DFT results

Within HSE06, Ti<sub>3</sub>MoIr(001) (Cmcm) (8.8 Å thick) is found to have a work function of 4.57 eV.
Within SevenNet-l3i5 (machine-learned potential), the (110) surface of TaNbMoCr (F-43m) (6.6 Å film) is found to have an E<sub>surf</sub> of 2.12 J/m^2.